First-principles data

Compound; Space group; Theory; Theoretical E_gap [eV]
BaSb2; No. 191; DFT-LDA; 0.0